compound; symmetry; system; theory; remark; result
intermetallic Ti3Fe8Al; P3m1, #156; -; MACE-MPA-0 (machine-learned potential); -; bulk elastic modulus 118 GPa
RuTi3Ni4Ge4; P3m1; -; DFT (PBEsol); -; N(E) within ~0.4 eV of EF 0.706 states/eV per atom
Fe6PtNi; P4/mmm; P4/mmm order with 67% unlike pairs; MS-B86bl; -; "N(E) within ~0.4 eV of EF 0.735 states/eV per atom; spin polarization ratio near the Fermi energy -56.34 %; maximum site-projected spin moment 2.886 Bohr magnetons"
cesium scandium manganese chloride (CsScMnCl6); P312, #149; at the lattice parameters of CsScMnBr6; DFT-LDA; -; net magnetic moment μ 0.56 Bohr magnetons per atom
W2ZrPd4Ge2Si2; Immm, #71; -; PET-OMat-S (machine-learned potential); -; bulk elastic modulus 176 GPa
Al2TeSe4; C2/m, #12; at the lattice parameters of Ga2TeSe4; HSE06+D3; -; "theoretical smallest direct gap 2.375 eV; directionally averaged hole effective mass (harmonic mean) 0.736 m0"
intermetallic Ce2Pt4ZnAl3; P-4m2, #115; -; DFT (PBEsol); -; "spin polarization ratio near the Fermi energy 37.60 %; maximum site-projected spin moment 0.455 Bohr magnetons"
intermetallic MnRu3Ga4; P4/mmm, #123; at the lattice parameters of MnFe3Ga4; AM05; -; net magnetic moment μ 0.27 Bohr magnetons per atom
niobium manganese selenide (Nb2MnSe4); C2/m, #12; FM; HSE06 hybrid DFT; -; net magnetic moment μ 0.61 Bohr magnetons per atom
HfTiNi4Si4; Cmmm; -; MACE-MPA-0 (machine-learned potential); -; bulk elastic modulus 165 GPa
ordered In0.75Ga0.25Sn; Cmmm, #65; -; DFT (PBEsol); doubtful: the k-mesh, or the interpolation on it, may be too coarse; N(E) within ~0.2 eV of EF 0.498 states/eV per atom
Pd3Ni3GeSi5; P4mm, #99; -1.2% uniaxial deformation along [110]; SevenNet-l3i5 (machine-learned potential); doubtful: it relaxed to a cell whose proportions differ from the given one's by over 8%; "ΔE vs. the undeformed cell 1.042 meV/atom; σ_uniaxial (tensile > 0) -2.136 GPa"